Computed values

With rev-vdW-DF2, we obtain for the band of the symmetric Si-O stretch of O bonded to Ga and Si (mixed with the bend of OH bonded to Ga and In; Ga-O stretch of O bonded to Ga and Si; one mode per cell) at the reacting site after the step O-H* + O-SiH3* → (O)2SiH2* + H2 (earlier: SiH3(NiPr2) binds at O-H and loses NiPr2 as HNiPr2) on amorphous InGaZnO4 with 6.9 OH/nm² (supercell cross-section 1.2 nm²) (remark: such values missed their lab check in r2SCAN+rVV10; one small patch, and a learned potential made the glass; the product may have lower forms) a harmonic wavenumber of 917 cm^-1.
With GGA-PBEsol, we obtain for the band of the O-H stretch of hydrogen-bonded OH bonded to Si (3 modes per cell) at the reacting site after the step O-H* + HfCl4 → O-HfCl3* + HCl on α-quartz SiO2(0001) surface with 9.7 geminal silanols/nm² (supercell cross-section 1.4 nm²) (remark: such values missed their lab check in r2SCAN+rVV10; the product may have lower forms) an intensity-weighted band center in the harmonic approximation of 3066 cm^-1.
With rev-vdW-DF2, we obtain for the band of the antisymmetric deformation of CH3 bonded to N (4 modes per cell) at the reacting site after the step Si-H* + Mo(NtBu)2(NMe2)2 → Si-Mo(NtBu)2(NMe2)* + HNMe2 on H-passivated Si(100)-2×1 surface made up of H–Si–Si–H dimers (supercell cross-section 1.2 nm²) (remark: the product may have lower forms) an intensity-weighted band center in the harmonic approximation of 1430 cm^-1.
With rev-vdW-DF2, we obtain for the band of the Hf-O stretch of OH bonded to Hf (mixed with the torsion of OH bonded to Hf; 3 modes per cell) at the reacting site before the step O-H* + HfI4 → O-HfI3* + HI on hydroxylated monoclinic HfO2(-111), with 2.3 terminal OH and 2.3 bridging OH per nm² (1.3 nm² cell) (remark: such values missed their lab check in r2SCAN+rVV10; less sure, as it couples to atoms that were held) an intensity-weighted band center in the harmonic approximation of 517 cm^-1.
Calculations on the H-Hf pair (H_i–Hf_Al) in 2H-AlN (charge -1, C1 symmetry, local vibrational mode: the 2nd highest of 3) with RPBE at r2SCAN's lattice yield a harmonic wavenumber of 1467 cm^-1.
Calculations on interstitial H in theta-Al2O3 (space group C2/m) (charge -1, Cs symmetry, local vibrational mode: the 3rd highest of 3, a bend or wag of H across its bonds to Al and Al) with HSE06 at r2SCAN's lattice yield a harmonic wavenumber of 1227 cm^-1.
With GGA-PBEsol, we obtain for the band of the W-Cl stretch of Cl bonded to W (one mode per cell) at the reacting site after the step WCl5 → WCl4* + Cl* on clean (111) surface of iridium (supercell cross-section 1.0 nm²) (remark: such values missed their lab check in r2SCAN+rVV10; the product may have lower forms) a harmonic wavenumber of 367 cm^-1.
With r2SCAN+rVV10, we obtain for the band of the rock of CH3 bonded to C (mixed with the rock of CH2 bonded to C and N; the 3rd highest in wavenumber of 3 such; one mode per cell) at the reacting site after the step Hf(NEtMe)4 → Hf(NEtMe)3* + NEtMe* on pristine β-Si3N4(0001) (supercell cross-section 1.5 nm²) (remark: such values missed their lab check in r2SCAN+rVV10; the product may have lower forms) a harmonic wavenumber of 794 cm^-1 and an ω_harm (D in place of H) of 586 cm^-1.
With r2SCAN+rVV10, we obtain for the band of the bend of SiH bonded to three Ru (mixed with the antisymmetric stretch of H bonded to Ru and Si; the lower in wavenumber of 2 such; 2 modes per cell) at the reacting site before the step SiH3* → SiH2* + H* (earlier: SiH4 dissociates at its bond to H) on clean (0001) surface of ruthenium (supercell cross-section 1.0 nm²) (remark: such values missed their lab check in r2SCAN+rVV10; other bonds also changed, which the equation doesn't show) an intensity-weighted band center in the harmonic approximation of 523 cm^-1 and an ω_harm (D in place of H) of 398 cm^-1.
With r2SCAN+rVV10, we obtain for the band of the symmetric Mo-O stretch of OH bonded to three Mo (one mode per cell) at the reacting site after the step H2O → OH* + H* (H2O dissociates at a bond to H) on clean (110) surface of molybdenum (supercell cross-section 1.1 nm²) (remark: such values missed their lab check in r2SCAN+rVV10; the product may have lower forms) a harmonic wavenumber of 451 cm^-1 and an ω_harm (D in place of H) of 443 cm^-1.
With r²SCAN, we obtain for the H-La pair (H_i–La_Hf) in hafnon (HfSiO4) (charge 0, C1 symmetry, local vibrational mode: the highest of 4, mainly a stretch of O-H) (remark: rough, as the stretch pulls hard on its neighbours) a harmonic wavenumber of 3227 cm^-1, a harmonic wavenumber for a supercell of 96 lattice sites with single-k-point sampling of 3145 cm^-1, a harmonic vibrational frequency of the deuterated defect (H → D) of 2350 cm^-1 and a harmonic LVM frequency with one ¹⁶O located 0.99 Å from the defect H replaced by ¹⁸O of 3216 cm^-1.
With HSE06 at r2SCAN's lattice, we obtain for the vacancy-B pair (V_As–B_Ga) in cubic GaAs (charge +3, C3v symmetry, local vibrational mode: the 2nd highest of 2) a harmonic wavenumber for a supercell of 64 lattice sites with single-k-point sampling of 386 cm^-1.
With RPBE, we obtain for the Se-O pair (Se_S–O_S) in 2H-MoS2 (space group P63/mmc, No. 194) (2H polytype, at the measured lattice, charge 0, C1 symmetry, local vibrational mode: the 3rd highest of 4) (remark: may lie within the host's longitudinal optical band) a harmonic wavenumber of 467 cm^-1.
With r²SCAN, we obtain for the S-Be pair (S_As–Be_Ga) in CuAu-type InGaAs2 (In and Ga in alternate (001) planes (the real alloy is mostly random), charge 0, Cs symmetry, local vibrational mode: the 3rd highest of 3) a harmonic wavenumber of 324 cm^-1 and a harmonic wavenumber for a supercell of 64 lattice sites with single-k-point sampling of 318 cm^-1.
With HSE06 at r2SCAN's lattice, we obtain for O on F's site next to O on F's site in CaF2 (space group Fm-3m) (charge +1, D2h symmetry, local vibrational mode: the highest of 2, mainly a stretch of O-O) a harmonic wavenumber of 1282 cm^-1.
With RPBE at r2SCAN's lattice, we obtain for the H-vacancy pair (H_i–V_N) in cubic BN (charge +1, nearly C3v symmetry, local vibrational mode: the only one, mainly a stretch of B-H) a harmonic wavenumber of 2153 cm^-1.
Calculations on the Si-F pair (Si_Y–F_O) in cubic Y2O3 (charge -2, C1 symmetry, local vibrational mode: the 2nd highest of 2 found about its light atoms, mainly a stretch of O-Si) with r²SCAN (remark: its lab check passed, but had no case like this; the structure may be metastable in r2SCAN; may lie within the host's longitudinal optical band) yield a harmonic wavenumber of 635 cm^-1 and an ω_harm (defect ²⁸Si → ³⁰Si) of 633 cm^-1.
Calculations on Be on In's site next to a vacancy of P in zinc-blende InP (space group F-43m) (charge 0, Cs symmetry, local vibrational mode: the highest of 9) with PBEsol at r2SCAN's lattice yield a harmonic wavenumber for a supercell of 64 lattice sites with single-k-point sampling of 556 cm^-1.
With HSE06 at r2SCAN's lattice, we obtain for the Si-Cu pair (Si_Zn–Cu_Zn) in wurtzite ZnO (space group P63mc, No. 186) (charge +1, C1 symmetry, local vibrational mode: the highest of 6, mainly a stretch of O-Si) (remark: its lab check passed, but had no case like this) a harmonic wavenumber of 923 cm^-1.
With RPBE at r2SCAN's lattice, we obtain for the F-B pair (F_i–B_C) in 4H-SiC (space group P63mc, No. 186) (4H polytype, charge +1, Cs symmetry, local vibrational mode: the 2nd highest of 2, in a phonon gap) (remark: its lab check passed, but had no case like this) a harmonic wavenumber of 651 cm^-1.
Calculations on the band of the Si-O stretch of OH bonded to Si (mixed with the bend of OH bonded to Si; motion of the slab's own bonds; the higher in wavenumber of 2 such; 2 modes per cell) at the reacting site before the step O-H* + MoO2Cl2 → O-MoO2Cl* + HCl on Si0.5Ge0.5(100) with OH at each dimer's Si site and H at its Ge site, arranged on alternate sides of the dimer row (supercell cross-section 1.2 nm²) with rev-vdW-DF2 (remark: one random arrangement of the alloy) yield an intensity-weighted band center in the harmonic approximation of 854 cm^-1.